HNaS (I4/m, #87), (001) plane strained biaxially by -1.2% by evGW0@r2SCAN -> calculated E_gap 5.3 eV
ClHSZr (R3m, #160) by DD-r2SCANH -> calculated E_gap 3.4 eV
AuC4K3N4 (R3c, #161) by r2SCAN -> calculated E_gap 4.7 eV
AlAu2BSe4 (I-4, #82) by HSE06 -> calculated E_gap 1.3 eV
BIn4NP4 (Cm, #8) by r2SCAN -> calculated E_gap 0.2 eV
NbSe2H (R3m) by vdW-DF -> calculated E_gap 1.6 eV
B2Mo (I41/amd, #141), in the unit cell of TaB2 by r2SCAN -> calculated E_gap 0.0 eV; vs lab value: unstrained B2Mo (hexagonal, P6/mmm): band gap 0 eV (metallic, no gap)
Al3As2CuSe2 (P-4m2, #115) by LDA -> calculated E_gap 0.8 eV
BaCu2Te2 (I4/mmm) by PBEsol -> calculated E_gap 0.0 eV
CsF6Sb (Fm-3m, #225) by HSE06 -> calculated E_gap 8.0 eV
Ba2ZnTe2F2 (P-4m2), +1.12% shear strain between [001] and [100] by HSE06 -> calculated E_gap 2.4 eV
AsGaS4 (I-4, #82), pressurized to 1.5 GPa by r2SCAN0 -> calculated E_gap 3.6 eV